First-principles data

Na3In3SeS5 (P31m)
functional: r2SCAN
ε_s: 13.5

Ca3Sr3GeO8 (C2/m, no. 12)
functional: r2SCAN
ε_s: 15.8